First-principles data

Experimentally, MgSe (rocksalt, Fm-3m) has a formation enthalpy of -272.3 kJ/mol (298 K).
Q: What does DFT (r2SCAN) give for MgSe (magnesium selenide) (P4_2/mnm)?
A: The formation energy is -1.44 eV/atom.

Q: What does BEEF-vdW give for the Sc-Ti-Cu compound ScTiCu (P4/nmm)?
A: The formation energy is -0.10 eV/atom.

Q: What does DFT (r2SCAN) give for Ti2WAl (P4/mmm)?
A: The formation energy is -0.30 eV/atom.

Q: What does SevenNet-0 (machine-learned potential) give for MgCd5S4Te2 (Cm)?
A: The formation energy is -0.67 eV/atom.

Task: estimate the PET-OMat-S (machine-learned potential) result for the Ti-Ta-Rh compound Ti2TaRh (P4/mmm).
Answer: formation energy -0.42 eV/atom

Q: What does r2SCAN+SOC give for the Mg-La-Cu compound Mg2LaCu2 (I4/mmm)?
A: The formation energy is -0.14 eV/atom.

Q: What does r2SCAN+D3(BJ) give for ZnAl2Se3S (Cm) (remark: doubtful: it includes the strain energy of another functional's geometry)?
A: The formation energy is -1.03 eV/atom.

Task: estimate the hybrid DFT (HSE06) result for CaNi4S4O4 (C2/m).
Answer: formation energy -0.87 eV/atom

Task: estimate the PET-MAD-S 1.6+D3(BJ) (machine-learned potential) result for Hf3N4 (hafnium nitride) (Pnma).
Answer: formation energy -1.97 eV/atom

Task: estimate the MACE-MPA-0 (machine-learned potential) result for Ti6CSb (R-3).
Answer: formation energy -0.41 eV/atom

Q: What does hybrid DFT (HSE06) give for Hf3NbN4 (hafnium niobium nitride) (I4/mmm)?
A: The formation energy is -1.59 eV/atom.

Q: What does hybrid DFT (HSE06) give for TlInPd2F6 (thallium indium palladium fluoride) (Fm-3m)?
A: The formation energy is -1.34 eV/atom.

Q: What does MACE-MPA-0 (machine-learned potential) give for In2Al2P3As (R3m)?
A: The formation energy is -0.37 eV/atom.

Task: estimate the PET-OMat-S (machine-learned potential) result for IrNi4 (I4/m).
Answer: formation energy 0.00 eV/atom

Q: What does AM05 give for NbV2Si (Ama2) (remark: doubtful: it includes the strain energy of another functional's geometry)?
A: The formation energy is -0.46 eV/atom.

Q: What does RPA@r2SCAN give for the Ti-V compound Ti2V (P-3m1)?
A: The formation energy is 0.11 eV/atom.

Task: estimate the BEEF-vdW result for ZrS2Br2 (C2/m).
Answer: formation energy -1.34 eV/atom

Task: estimate the OFR2 result for the Pt-In-Cu compound Pt3In2Cu (P-3m1).
Answer: formation energy -0.17 eV/atom

Q: What does MACE-MPA-0 (machine-learned potential) give for the Ca-Al-Zn compound Ca3Al4Zn2 (P-62m)?
A: The formation energy is -0.27 eV/atom.

Q: What does DFT-PBEsol give for Hg4Se3Te (R3m)?
A: The formation energy is -0.18 eV/atom.

Q: What does DFT-PBEsol give for the V-Cr-W compound V3Cr2W7 (Immm)?
A: The formation energy is -0.05 eV/atom.

Task: estimate the DFT (r2SCAN) result for the Ca-Mg-La-Ag compound CaMgLaAg (P4mm).
Answer: formation energy -0.18 eV/atom

Task: estimate the RPA@r2SCAN result for TaReS2Se2 (P3m1).
Answer: formation energy -0.68 eV/atom

Q: What does DFT (r2SCAN) give for ScAgS2 (scandium silver sulfide) (P3m1)?
A: The formation energy is -1.45 eV/atom.